With r2SCAN+rVV10 with HSE06 band edges, we obtain for the VS2–1L WSe2 interface (remark: this method failed a lab check: a barrier's change between two contacts, against spectra) an electron barrier of 1.746 eV and a hole barrier of 0.003 eV.
Calculations on a tetragonal NbTe4(100)/tetragonal Zr3GeO8(101) Schottky contact with r2SCAN+rVV10 with HSE06 band edges (remark: this method failed a lab check: a barrier's change between two metals on one substrate) yield an electron barrier of 3.66 eV and a hole barrier of 2.06 eV.
With r2SCAN with HSE06 band edges, we obtain for the interface between Ta2Ni and SiGe(100) (remark: this method failed its lab check) an electron barrier of 0.66 eV and a hole barrier of 0.38 eV.
With r2SCAN+rVV10 with HSE06 band edges, we obtain for a film of Pd(001) on Li3PO4(010) an electron barrier of 4.70 eV.
With r2SCAN with HSE06 band edges, we obtain for the interface between ScGa2 and Si(111) (remark: this method failed its lab check) an electron barrier of 0.30 eV and a hole barrier of 0.82 eV.
With r2SCAN+rVV10 with HSE06 band edges, we obtain for Cmcm ScSi(010) on P-4m2 AlInAs2(100) [zincblende (110)] (remark: this method failed a lab check: a barrier's change between two metals on one substrate) an electron barrier of 0.56 eV and a hole barrier of 0.84 eV.
With r2SCAN+rVV10 with HSE06 band edges, we obtain for Fd-3m LaRu2(110) on C2221 BaNb2O6(010) (remark: this method failed a lab check: a barrier's change between two metals on one substrate) an electron barrier of 0.46 eV and a hole barrier of 3.88 eV.
With r2SCAN with hybrid band edges, we obtain for amorphous Hf2P2O9 on 4H-SiC (remark: a learned potential made the glass; this method failed a lab check: barrier for electrons) an electron barrier of 2.711 eV.